Calculated properties

When C18H16N2 [P-1] is calculated with r2SCAN with spin–orbit coupling, the SOC-induced valence-band spin splitting is 0.00 meV, the k-linear spin-splitting coefficient of the valence band is 0.00 eV Å, the CB spin splitting is 0.00 meV and the conduction band spin splitting parameter αc is 0.00 eV Å. When Ag5VS4Br2 [Amm2] is calculated with r2SCAN with spin–orbit coupling, the SOC-induced valence-band spin splitting is 0.00 meV, the k-linear spin-splitting coefficient of the valence band is 0.10 eV Å and the CB spin splitting is 0.00 meV. When Sr2ThH8 [Immm] is calculated with r2SCAN with spin–orbit coupling, the SOC-induced valence-band spin splitting is 0.00 meV, the k-linear spin-splitting coefficient of the valence band is 0.00 eV Å, the CB spin splitting is 0.00 meV and the conduction band spin splitting parameter αc is 0.00 eV Å. When C12H14Cl2N2Pd [P-1] is calculated with r2SCAN with spin–orbit coupling, the SOC-induced valence-band spin splitting is 0.00 meV, the k-linear spin-splitting coefficient of the valence band is 0.00 eV Å, the CB spin splitting is 0.00 meV and the conduction band spin splitting parameter αc is 0.00 eV Å. When C11H18N4O2S2 [P-1] is calculated with r2SCAN with spin–orbit coupling, the SOC-induced valence-band spin splitting is 0.00 meV, the k-linear spin-splitting coefficient of the valence band is 0.00 eV Å, the CB spin splitting is 0.00 meV and the conduction band spin splitting parameter αc is 0.00 eV Å. When CsAuSiSe3 [C2/m] is calculated with r2SCAN with spin–orbit coupling, the SOC-induced valence-band spin splitting is 0.00 meV, the k-linear spin-splitting coefficient of the valence band is 0.00 eV Å, the CB spin splitting is 0.00 meV and the conduction band spin splitting parameter αc is 0.00 eV Å. When Ba3Y2O5F2 [I4/mmm] is calculated with r2SCAN with spin–orbit coupling, the SOC-induced valence-band spin splitting is 0.00 meV, the k-linear spin-splitting coefficient of the valence band is 0.00 eV Å, the CB spin splitting is 0.00 meV and the conduction band spin splitting parameter αc is 0.00 eV Å. We ran r2SCAN with spin–orbit coupling on Ca4Ta6O19 [I23] and found that its SOC-induced valence-band spin splitting is 0.00 meV and its CB spin splitting is 0.00 meV. We ran r2SCAN with spin–orbit coupling on K2ZnSnBr6 [R3] and found that its SOC-induced valence-band spin splitting is 11 meV and its CB spin splitting is 0.00 meV. When OsSbAs [Pmn21] is calculated with r2SCAN with spin–orbit coupling, the SOC-induced valence-band spin splitting is 0.00 meV and the CB spin splitting is 61 meV. We ran r2SCAN with spin–orbit coupling on Sr4RhNbO8 [Cmmm] and found that its SOC-induced valence-band spin splitting is 0.00 meV, its k-linear spin-splitting coefficient of the valence band is 0.00 eV Å, its CB spin splitting is 0.00 meV and its conduction band spin splitting parameter αc is 0.00 eV Å. We ran r2SCAN with spin–orbit coupling on C2H5IN6PbS [P21/c] and found that its SOC-induced valence-band spin splitting is 0.00 meV, its k-linear spin-splitting coefficient of the valence band is 0.00 eV Å, its CB spin splitting is 0.00 meV and its conduction band spin splitting parameter αc is 0.00 eV Å. We ran r2SCAN with spin–orbit coupling on Rb(H2SO4)(HSO4) [P21/c] and found that its SOC-induced valence-band spin splitting is 0.00 meV, its k-linear spin-splitting coefficient of the valence band is 0.00 eV Å, its CB spin splitting is 0.00 meV and its conduction band spin splitting parameter αc is 0.00 eV Å. We ran r2SCAN with spin–orbit coupling on Fr2KI3 [P-3m1] and found that its SOC-induced valence-band spin splitting is 0.00 meV, its k-linear spin-splitting coefficient of the valence band is 0.00 eV Å, its CB spin splitting is 0.00 meV and its conduction band spin splitting parameter αc is 0.00 eV Å. When Pd2PoO4 [I41/a] is calculated with r2SCAN with spin–orbit coupling, the SOC-induced valence-band spin splitting is 0.00 meV, the k-linear spin-splitting coefficient of the valence band is 0.00 eV Å, the CB spin splitting is 0.00 meV and the conduction band spin splitting parameter αc is 0.00 eV Å. When CaIn2O4 [Fd-3m] is calculated with r2SCAN with spin–orbit coupling, the SOC-induced valence-band spin splitting is 0.00 meV, the k-linear spin-splitting coefficient of the valence band is 0.00 eV Å, the CB spin splitting is 0.00 meV and the conduction band spin splitting parameter αc is 0.00 eV Å.